First-principles data

Task: estimate the MACE-MPA-0 (machine-learned potential) result for tetragonal La₄Zn₈C₄AsP₃ (I4mm).
Answer: Voigt–Reuss–Hill shear modulus 32.45 GPa, polycrystalline Young's modulus (Hill) 86.45 GPa, maximum zone-centre vibrational frequency of the computational cell 425.0 cm-1 and energy relative to the composition-weighted average of Zn₂LaCP and Zn₂LaCAs in their P4mm forms -0.992 meV atom⁻¹